Simulation summary

We ran RPBE on C at a vacancy of Cu near Cu on Al's site in Al1 Cu3 in Pmmn, No. 59 (in the setting with a < b) (remark: not checked against measurements) and found that its formation energy relative to that of interstitial C next to a vacancy of Al is -0.29 eV.

We ran PBEsol on HSE06 geometries on Mg on C's site next to a vacancy of C in C in Fd-3m (charge -2, spin 1, about D3d symmetry, nucleus: C with 3 C at 1.50 Å and 1 Mg at 2.07 Å, with the most spin, mean of 6 alike) and found that its isotropic HFCC for ¹³C is 37.8 MHz, its dipolar part of the ¹³C hyperfine interaction, (A∥ − A_iso)/2 is 13.0 MHz and its site spin magnetisation (Voronoi-cell integration) is 0.230 electrons.

We ran r2SCAN on HSE06 geometries on the In_{Ga}-Be_{Ga} associate in monoclinic Ga2O3 (charge +1, spin 1, on the Ga site with 4 O at a mean 1.84 Å and the Ga site with 6 O at a mean 2.00 Å, about C1 symmetry, nucleus: O with 1 Be at 1.76 Å, 1 Ga at 2.16 Å and 1 In at 2.26 Å, with the most spin) (remark: in a test radical the isotropic part was over 25% off the all-electron value) and found that its ¹⁷O A_iso is -51.1 MHz and its axial component of the ¹⁷O hyperfine tensor, (A∥ − A_iso)/2 is -58.0 MHz.

We ran HSE06 on an Al atom (bonded to 4 O at 1.78 to 1.91 Å and 1 Al at 2.75 Å; 1.8 Å from the defect's centre; 4.0 Å into the amorphous Al2O3 from the interface) at an O vacancy (charge 0; 2.6 Å into the amorphous Al2O3 from the interface) in a stack of amorphous Al2O3 on the (-201) surface of β-Ga2O3 (remark: one small model of the interface; the glass has partly ordered) and found that its ground-state intrinsic atomic orbital (IAO) charge on the aluminum atom is 1.09 e.

We ran r2SCAN+rVV10 on layered hexagonal GaN co-doped with 8.33 cat% Zn and 8.33 cat% Si, held flat (εxx = εyy = +2% referred to the wurtzite phase's (0001) plane, one SQS realization, Ga40Zn4Si4N48) and found that its average Bader charge of Ga is 1.70 e, its average Bader charge of Zn is 1.13 e, its average Bader charge of Si is 3.13 e and its average Bader charge of N is -1.77 e.

When Mo_{C} in C1 N4 Si2 in Aea2, No. 41 is calculated with HSE06 (remark: less sure for a partly filled d or f shell; the host's gap may be too narrow), the charge-state transition level (−/2−) referenced to the VBM is 4.28 eV and the charge-state transition level (−/2−) under the CBM is 1.50 eV.

When the F_{i}-S_{Si} associate in Si (charge 0, spin 1/2, about Cs symmetry, nucleus: Si with 1 F at 1.62 Å and 3 Si at 2.32 to 2.33 Å, 4.42 Å from the atom with the most spin) is calculated with PBEsol on HSE06 geometries (remark: probably depends on the cell's size; sensitive to the k-mesh; the isotropic part lacks core polarization), the ²⁹Si a_iso is -16.7 MHz and the silicon-29 dipolar hyperfine coupling constant (A∥ − A_iso)/2 is -1.51 MHz.

We ran HSE06 ΔSCF on a Ge atom (bonded to 3 Si at 2.38 to 2.41 Å and 1 Ge at 2.43 Å; 4.8 Å from the defect's centre; 6.2 Å into the Si0.75Ge0.25 from the interface) at interstitial H (charge -1; 8.7 Å into the Si0.75Ge0.25 from the interface) in a stack of SiO2/Si0.75Ge0.25(001) strained to Si (remark: atoms' shifts narrowly missed their lab check; one small model of the interface; the alloy is an ordered stand-in) and found that its Ge 2p binding energy shift with respect to the same atom without the defect is -0.39 eV.

When molybdenum grain-boundary diffusion along the CSL Σ5 (210)[001] symmetric tilt boundary in face-centred cubic iridium is calculated with RPBE (remark: the same calculation in r2SCAN missed its lab check), the diffusion activation energy along [001], including any defect formation is 2.70 eV, the diffusion activation energy along [1-20], including any defect formation is 3.04 eV, the minimum activation energy over directions, referenced to bulk diffusion is -1.67 eV and the Qgb − Qv + E_seg (minimum over directions, E_seg < 0 for segregation) is -1.75 eV.

When interstitial H (charge -1; 6.8 Å into the 4H-SiC from the interface; nearest its centre are H at 0.0 Å, Si at 1.8 Å and Si at 1.8 Å) in a stack of nitrided SiO2 on 4H-SiC(11-20) is calculated with PBEsol on HSE06 geometries (remark: atoms' shifts narrowly missed their lab check; one small model of the interface), the defect-induced initial-state Si 2p binding-energy shift averaged over 4 atoms 1.8 Å from the defect center is -0.46 eV, the defect-induced initial-state C 1s binding-energy shift averaged over 6 atoms 2.2 Å from the defect center is -0.56 eV and the defect-induced initial-state Si 2p binding-energy shift averaged over 6 atoms 3.6 Å from the defect center is -0.41 eV.

We ran optB88-vdW//rev-vdW-DF2 on the reaction Rh(EtCp)(chd)* → Rh(chd)* + (EtCp)* on Rh(111) precovered with 5.7 NH per nm² (1.57 nm² cell, chd: 1,3-cyclohexadiene) (remark: the same calculation in rev-vdW-DF2 missed its lab check on clean surfaces' barriers; the clean surface's value is doubtful; DFT didn't follow the whole path; it binds differently on the clean surface) and found that its coverage-induced shift of the transition-state energy from its clean-surface value, both relative to the gas phase is 1.79 eV.

We ran r2SCAN+rVV10 on the reaction O-W(NtBu)2(NMe2)* → O-WH(NtBu)2* + MeN=CH2 (β-hydride elimination; following O-H* + W(NtBu)2(NMe2)2 → O-W(NtBu)2(NMe2)* + HNMe2; the grafted W is bonded to one O of the surface) on (101)-oriented alpha-cristobalite SiO2 with a silanol number of 4.9 OH/nm2 (all single silanols) (1.63 nm² supercell) and found that its slab HOMO energy vs. vacuum after reaction (any gas-phase product removed) is -6.18 eV, its slab ε_LUMO referenced to the vacuum level (after the step, any evolved gas removed) is -2.43 eV and its Δμz per cell (z outward, surface after the step minus surface before, any gaseous product removed) is -0.25 e Å.

We ran rev-vdW-DF2 on dissociation of adsorbed SiCl3I into SiCl2I* and Cl* on Si-terminated Mo5Si3(110) (remark: DFT didn't follow the whole path) and found that its breaking Si-Cl bond distance at the TS is 2.09 angstrom, its abs(ν_imag) at the TS, rigid slab is 48 1/cm, its net Bader charge on the adsorbate in the activated complex is -0.29 e and its ΔZPE‡ (forward) is -0.02 eV.

When the reaction N2H4* → NH2NH* + H* on Ru(0001) precovered with 2.9 TMM per nm² (1.02 nm² cell, tmm: trimethylenemethane) is calculated with RPBE//rev-vdW-DF2 (remark: any barrier to entering the layer is left out), the TS energy vs. gas-phase reactant is 1.58 eV.

When a 4-atom Al cluster on the bare RuAl(110) surface (lowest-energy geometry found, no chemical reaction with the support) is calculated with PBEsol (remark: the same calculation in r2SCAN+rVV10 missed its lab check; a larger cell may hold a lower, longer shape), the per-atom dissociation energy of the supported cluster into isolated adatoms is -0.06 eV, the E_(N−1) + E1 − EN (adsorbed clusters and isolated adatom) is -0.28 eV, the E_form per atom (vs. bulk metal) is -0.71 eV, the mean adsorption energy per atom relative to free atoms (positive = exothermic) is 4.52 eV and the fragmentation energy, N → 2 + 2 atoms, both fragments adsorbed is -0.29 eV.

We ran HSE06 on r2SCAN geometries on an O atom (bonded to 1 In and 4 Zn; 2.87 Å from the defect) at interstitial H (charge +1; as a hydroxyl; nearest metals Zn at 2.2 Å, Zn at 2.3 Å, Zn at 2.5 Å, Zn at 2.8 Å and Zn at 2.9 Å) in amorphous indium-zinc oxide (1:5 In:Zn) (remark: such values missed their lab check; a learned potential made the glass) and found that its ¹⁷O quadrupolar coupling constant C_Q is -2.56 MHz.

We ran HSE06 on Ir_{Zn} in O1 Zn1 (energetically preferred configuration in each charge state) (remark: not checked against measurements) and found that its relaxation volume for q = +3, EF at the VBM is 17.9 Å^3, its relaxation volume of the defect with charge +3, electron chemical potential at the CBM is 25.6 Å^3, its change in formation energy per unit tensile biaxial strain in the (001) plane for charge state +3 with the Fermi level at the valence band maximum is -258 meV/% and its linear coefficient of E_f(ε) for uniaxial stress in the [100] direction, ε > 0 in tension, charge state +3, εF at the VBM is -73 meV/%.

We ran ωB97X-D3(BJ) on the reactant complex of the gas-phase abstraction Ti(CH3CH(CH3)O)4 + OH → Ti(CH3CH(CH3)O)3(CH3C(CH3)O) + H2O (in the doublet electronic state) and found that its relative entropy at 298 K and 1 bar (vs. separated reactants) is -124.6 J/(mol K), its net Hirshfeld charge on the first reactant moiety is 0.06 e and its net spin population (α − β) on the first reactant moiety is 0.02.

When a Zn atom (bonded to 5 O; to 4 O without the defect; 3.38 Å from the defect) at interstitial H (charge -1; as H on metal; nearest metals Zn at 1.7 Å, In at 1.9 Å, Zn at 2.2 Å, In at 2.5 Å and Zn at 2.9 Å) in amorphous In-Zn oxide (In:Zn = 1:3) is calculated with LAK on r2SCAN geometries (remark: such values missed their lab check; a learned potential made the glass; usually not the lowest form at this charge), the ⁶⁷Zn quadrupole coupling C_Q (eQV_zz/h) is 24.5 MHz.

When the band of the antisymmetric Al-N stretch of N bonded to three Al and Hf (mixed with the Hf-N stretch of N bonded to three Al and Hf; the highest in wavenumber of 3 such; one mode per cell) at the reacting site after the step Hf(NMe2)4 → Hf(NMe2)3* + NMe2* on bare AlN(10-10) (0.9 nm² cell) is calculated with PBEsol (remark: the product may have lower forms), the harmonic vibrational frequency is 764 1/cm.

When N-substituted t-phase HfO2 (space group P42/nmc), 3.12% of anion sites N, 1.56% of O sites vacant for charge compensation (lattice-matched to the (001) plane of the polar phase at 0% biaxial strain, in its own lowest-energy orientation, Hf32O61N2 supercell) is calculated with LDA (remark: not checked against measurements; the tetragonal cell is distorted, and is tetragonal only on average), the computed band-gap energy (counting any defect levels) is 3.43 eV.

When an O vacancy occupied by a single H atom in amorphous In-Al-Zn-O (In:Al:Zn = 3:1:2) (site-averaged) is calculated with HSE06 (remark: a learned potential made the glass; not checked against measurements; in r2SCAN it would probably ionise first at some sites), the minimum single-hop migration barrier of H among metal sites, q = +1 is 1.35 eV and the minimum barrier for a single hop converting M–H to hydroxyl, q = +1 is 1.00 eV.

We ran LC-ωPBE-D3(BJ)/SMD//B3LYP-D4 on the breaking of the Si–N bond by two molecules of aqueous HF in a Si(NH2)(OH)2-N(SiH3)2 cluster representing silicon nitride (associative reaction path, 1 M etchant as a preformed complex, 3 added explicit waters) (remark: this method missed its lab check) and found that its Gibbs energy change ΔG for forming the prereaction complex from the separated reactants at 25 °C is -9.8 kJ mol⁻¹, its first transition-state free energy referenced to the reactants at infinite separation (silicon–fluorine bond formation, 25 °C) is 10.6 kJ mol⁻¹, its Gibbs free energy of the first intermediate (adduct) relative to the separated reactants at 25 °C is -23.3 kJ mol⁻¹, its free energy of the second transition state (Si–F bond formation and hydrogen transfer) with respect to the isolated reactants at 25 °C is 10.3 kJ mol⁻¹, its second-intermediate free energy referenced to the free reactants (adduct, 25 °C) is -8.3 kJ mol⁻¹ and its G_rel of the 3rd TS (2 H transfers, T = 25 °C, separated reactants as reference) is -4.9 kJ mol⁻¹.

When the V_{O}-Ge_{Al} associate in alpha-Al2O3 (total spin moment of 0 μB in the -1 charge state and 1 μB in the -2 charge state) is calculated with r2SCAN (remark: a lower electronic state was found; such values missed their lab check), the relaxation energy in charge state -1, from the equilibrium geometry of charge state -2 is 1.59 eV and the relaxation energy in charge state -2, from the equilibrium geometry of charge state -1 is 2.11 eV.

When a Zn atom (bonded to 4 O; 3.60 Å from the defect) at an O vacancy holding two H (charge 0; as two H on metals; the missing O was bonded to 2 Ga and 2 Zn; nearest metals Ga at 2.2 Å, Ga at 2.4 Å, Zn at 2.5 Å, Zn at 2.6 Å and Ga at 3.6 Å) in amorphous gallium-zinc oxide (2:1 Ga:Zn) is calculated with LAK on r2SCAN geometries (remark: such values missed their lab check; a learned potential made the glass), the ⁶⁷Zn quadrupole coupling C_Q (eQV_zz/h) is 26.3 MHz.

We ran HSE06 on r2SCAN geometries on an O atom (bonded to 1 In, 1 Ga and 1 Zn; 2.73 Å from the defect) at an O vacancy with one H 2.2 Å away (charge -1; as H on metal; the missing O was bonded to 2 Ga and 1 Zn; the metals nearest to the vacant site are Ga at 1.6 Å, Zn at 1.7 Å, Ga at 2.7 Å, Zn at 3.1 Å and Zn at 3.2 Å) in a-InGaZnO (In:Ga:Zn = 1:1:2) (remark: such values missed their lab check; a learned potential made the glass; metals trap two of the electrons, and in HSE06 such forms are almost never as stable as charge +1; includes a lasting rearrangement of the glass) and found that its ¹⁷O quadrupolar coupling constant C_Q is 5.82 MHz.

We ran r2SCAN+rVV10 on Mg_Hf at the 180° domain wall on (100) in polar orthorhombic Hf0.5Zr0.5O2 (space group Pca2_1) (tetragonal-reversed, polar-in-register wall, cations layered in alternating planes along c, charge -2, position (0, 0, 0) of the non-polar parent unit cell, one defect every 51 Å² of wall, wall advancing by O crossing the cation plane) (remark: not checked against measurements) and found that its clean-wall barrier for an equal wall area is 0.112 eV.

When F/Mo3Si(110) with Si termination, F present as an atomic layer (10.3 at./nm² of F) is calculated with rev-vdW-DF2 (remark: this method missed its lab check on pure metals; metastable, as a structure with another adatom moved lies lower), the mean adsorption energy per adsorbed F atom with respect to gaseous HF minus 0.5 H2, negative = exothermic is -0.97 eV.

When Pd_{i} in O4 Sn1 Zn2 in P4122, No. 91 is calculated with G0W0 from r2SCAN + r2SCAN relaxation energies (remark: a lower state may be missing; less sure for a partly filled d or f shell; the host's gap may be too narrow; not converged with the cell's size; not checked against measurements), the charge-state transition level (+/0) referenced to the VBM is 2.83 eV.

When Bi_{S} in stibnite (Sb2S3) (Wyckoff 4c, CN = 3 (Sb), d_avg = 2.75 Å) is calculated with r2SCAN+rVV10 with HSE06 band edges (remark: this method missed its lab check), the lowest stable defect charge state is -1 e.

When Pd_{Ti} in rutile TiO2 (charge -1, spin 1/2, about D2h symmetry, nucleus: O with 2 Ti at 1.86 to 1.87 Å and 1 Pd at 2.11 Å, 2.11 Å from the atom with the most spin, mean of 2 alike) is calculated with HSE06, the ¹⁷O principal hyperfine coupling constant (smallest in magnitude) is -84.6 MHz, the ¹⁷O principal hyperfine coupling constant (middle by magnitude) is -84.9 MHz, the oxygen-17 hyperfine interaction tensor eigenvalue farthest from zero is -115 MHz and the core-polarization contribution to the ¹⁷O isotropic hyperfine coupling constant is 7.25 MHz.

We ran PBE0-D3(BJ) on r2SCAN+rVV10 geometries on the reaction Ta-N + NH3 → Ta-NH2 + H-N of one molecule with one Ta-N bond in non-crystalline Ta3N5 (2-bond average, typical sites) (remark: barely checked against measurements; a learned potential made the glass; probably about 0.2 eV too low, to judge by coupled cluster on molecules; the search is unsure in glasses with a metal; the molecule may have easier ways to react; at some sites the attacked bond doesn't fully break) and found that its saddle-point energy (isolated molecule + pristine glass taken as zero) is 2.39 eV.